Simulation summary

Q: What does r2SCAN with HSE06 band edges give for Dy on Sn's site in AlSnSbO6 (space group P-31c) (remark: further charges may be stable)?
A: The spectral width of the emission at room temperature (e⁻ capture, initial q = 0) is 0.66 eV.

Task: estimate the PBE0 result for a substitutional carbon impurity at the lanthanum site (C_La) in A-type lanthana (remark: C_La can rearrange into a lower defect; the host may rearrange around C_La(+3)).
Answer: (+3/+4) level relative to the valence band maximum 0.75 eV

Q: What does r2SCAN+rVV10 give for a (001)-oriented surface of Ba2SiSe4 (space group P2_1/m, monoclinic) (terminated by Ba over Se, from the bulk band edges)?
A: The valence band maximum below the vacuum level is 4.39 eV.

Q: What does r2SCAN+rVV10 give for the (010) surface of Cs2MnSnTe4 (space group Fddd) (ending in 2 Te over Cs2MnSn, from the bulk band edges)?
A: The electron affinity χ is 3.92 eV.

Task: estimate the r2SCAN result for a configurationally random alloy of Y0.25Sr0.75B6 (space group Pm-3m, cubic).
Answer: formation energy -0.52 eV per atom

Q: What does r2SCAN give for a (010)-oriented surface of La3Ni4Ge4 (space group Immm, orthorhombic) (terminated by La3Ni4Ge4 over La3Ni4Ge4)?
A: The half the trace of the surface stress tensor (tensile positive) is 1.3 N/m.

Q: What does HSE06 give for a (100)-oriented surface of dibarium silicide (Ba2Si) (space group Pnma, orthorhombic) (terminated by Ba over Ba, from the bulk band edges)?
A: The valence band maximum below the vacuum level is 1.84 eV.

Q: What does r2SCAN with HSE06 band edges give for a substitutional tungsten impurity at the gallium site (W_Ga) in zinc blende gallium arsenide (space group F-43m, cubic) (defect formation energy minimized over growth conditions)?
A: The formation energy (E_F = E_g/2) is 2.67 eV.

Task: estimate the r2SCAN+rVV10 with HSE06 band edges result for a mercury monovacancy (V_Hg) in Cu2HgSiTe3Se (space group Cm, monoclinic).
Answer: (−1/0) level relative to the valence band maximum 0.02 eV, (−1/0) level's depth below the conduction band minimum 0.68 eV, (−2/−1) level relative to the valence band maximum 0.08 eV and (−2/−1) level's depth below the conduction band minimum 0.62 eV

Q: What does r2SCAN give for a (100)-oriented surface of YIrGa (space group Pnma, orthorhombic) (terminated by Y over Ga)?
A: The half the trace of the surface stress tensor (tensile positive) is 1.8 N/m.

Task: estimate the r2SCAN+rVV10 with HSE06 band edges result for Sc on Li's site in Cs2LiScCl6 (space group R-3m) (remark: further charges may be stable).
Answer: full width at half maximum of the emission band at room temperature for hole capture at charge +1 0.59 eV

Task: estimate the r2SCAN+rVV10 with HSE06 band edges result for a bismuth monovacancy (V_Bi) in BiGaTe (space group Cm, monoclinic) (2a site at (0, 0, 0)).
Answer: full width at half maximum of the emission band at room temperature for hole capture at charge -1 0.19 eV